Calculated properties

1. a Si dangling bond (backed by three Si) with N in place of the Si near the interface of SiO2 on Si(001), 0.8 Å into the Si from interface 2: HSE (remark: one site in one model; this method missed its lab check) isotropic Si-29 hyperfine coupling of the atom with the most spin (charge state -1) -489.8 MHz
2. InGaZnO4 (R3m) with La on 11.1% of the Zn sites (1.4×10²¹ cm⁻³), crystal with Ga and Zn in separate layers, periodic array of neutral dopants, at the undoped r2SCAN lattice, no spin-orbit coupling: LAK on r2SCAN geometries (remark: the same calculation in HSE06 missed its lab check) calculated change in the band gap (undoped host with as many electrons in jellium) 0.017 eV, rise of the absorption edge (undoped host with as many electrons in jellium) 1.343 eV, optical effective mass (undoped host with as many electrons in jellium) 0.465 m_e, unscreened plasma energy (undoped host with as many electrons in jellium) 2.01 eV